DFT results

[r2SCAN+rVV10] wz-AlN with a cation-site Nd concentration of 25%, cell relaxed to zero stress, single Al36Nd12N48 SQS, all units switched together via the layered hexagonal phase (remark: not checked against measurements): switching barrier = 318.9 meV per formula unit, energy of the reversed state relative to the start, with the dopants left in place = 15.9 meV per formula unit, spontaneous polarization (half the charge switched along c) = 115.1 μC/cm²
[PBEsol] wurtzite Al0.75Sc0.25N co-doped with Ca (2.08% of cation sites) and Zr (2.08% of cation sites), stress-free, single Al34Sc12ZrCaN48 special quasirandom structure, lowest-barrier path found without constraints for polarization reversal in 48 formula units (remark: not checked against measurements): switching barrier = 68.5 meV per formula unit
[PBEsol] polar orthorhombic (Pca21) Hf0.5Zr0.5O2 with La on 6.25% of the cation sites and compensating vacancies on 1.56% of the O sites, (001) film at +3% biaxial strain, one quasi-random Hf15Zr15La2O63 cell, uniform polarization reversal with oxygen crossing the cation planes, through Pbcm (remark: not checked against measurements): switching barrier = 152.8 meV per formula unit, energy of the reversed state relative to the start, with the dopants left in place = 7.9 meV per formula unit, spontaneous polarization (half the charge switched along c) = 72.0 μC/cm²
[r²SCAN] polar orthorhombic (Pca21) ZrO2 with Si on 6.25% of the cation sites, (111) film at 0% biaxial strain, one quasi-random Zr30Si2O64 cell, uniform polarization reversal with the polar and spacer layers swapping roles (remark: not checked against measurements): switching barrier = 17.1 meV per formula unit, energy of the reversed state relative to the start, with the dopants left in place = 0.0 meV per formula unit, spontaneous polarization (half the charge switched along c) = 38.4 μC/cm²